DFT results

At the GGA-PBEsol level, NbWO4 (space group P-3m1) (remark: doubtful) shows a density of states N(E) averaged over approximately E_F ± 0.4 eV of 0.310 states/eV per atom.
According to GGA-PBEsol, Sn2GeC (space group P-4m2) has an atomic volume of 21.6 Å³ per atom.
According to GGA-PBE, strontium iodide (space group Fm-3m) ((001) biaxial strain, ε = +3%) (remark: doubtful) has an electron effective mass of 0.55 mₑ.
According to SevenNet-0+D3(BJ) (machine-learned potential), In2PAs (space group Pmn21) (uniaxial ε_[100] = +1%, ε_⊥ = 0) has an elastic strain energy of 0.748 meV per atom and an axial stress under uniaxial loading (tensile positive) of 0.909 GPa.
At the r²SCAN level, Mn2Se3O8 (space group C2/c) shows a maximum spin magnetic moment on a single atom of 4.550 Bohr magnetons.
At the PET-OMat-S (machine-learned potential) level, SnAuIn3 (space group Cm) (remark: doubtful) shows a bulk modulus B_0 of 36 GPa.
According to SevenNet-l3i5 (machine-learned potential), iron(II) fluoride (space group P42/mnm) has an isotropic shear modulus μ (Hill approximation) of 24.48 GPa, a Hill-averaged Young's modulus of 68.04 GPa, a ν_H of 0.390, a longitudinal wave velocity of the polycrystalline aggregate of 5.778 km/s, a shear sound speed (polycrystalline) of 2.455 km/s and a Θ_D (elastic) of 353.3 K. In the lab, it shows a Debye temperature of 298 K.
According to GW (G0W0 from PBE), CsInO2 (space group P63/mmc) has a theoretical minimum direct band gap of 3.349 eV.
At the LDA level, HgMgS2 (space group R3m) (uniaxial ε_[11-20] = -2.4%, ε_⊥ = 0) shows an elastic strain energy of 4.160 meV per atom and an axial stress under uniaxial loading (tensile positive) of -2.307 GPa.
According to PBE+D4, Al2Ga2PAs3 (space group Cm) (+1% uniaxial strain parallel to [100]) has an atomic volume of 22.3 Å³ per atom.
At the GGA-PBEsol level, L10 PdNi (sheared by +2.4% between the [100] and [001] axes) shows a density of states N(E) averaged over approximately E_F ± 0.2 eV of 1.697 states/eV per atom, a mean magnitude of the group velocity on the Fermi surface of 2.720 10⁵ m/s, a spin polarization near the Fermi level of -76.45 % and a maximum spin magnetic moment on a single atom of 0.804 Bohr magnetons.
At the GGA-PBE level, Al4Cu2NiPt (space group Pmmm) ((001) biaxial strain, ε = -3%) shows a largest Al–ligand distance in the first coordination shell of 3.331 Å and an out-of-plane strain normal to (001) of 5.246 %.